compound; theory; remark; Schottky barrier Φn [eV]; Schottky barrier Φp [eV]
Nb5Si3(101) (I4/mcm)/ZnPtF6(01-12) (R-3) interface; r2SCAN+rVV10 with HSE06 band edges; this method failed a lab check: a barrier's change between two metals on one substrate; 0.83; 3.43
I4/mmm TiAl3(101) on P-4m2 HgCdTe2(001) [zincblende (100)]; r2SCAN+rVV10 with HSE06 band edges; this method failed a lab check: a barrier's change between two metals on one substrate; -0.29; 0.72
VRh3(110) (Pm-3m)/HfSiO4(101) (I4_1/amd) interface; r2SCAN+rVV10 with HSE06 band edges; this method failed a lab check: a barrier's change between two metals on one substrate; 3.27; 4.02
TiSi on O-terminated diamond(110); r2SCAN with HSE06 band edges; this method failed its lab check; 3.27; 2.02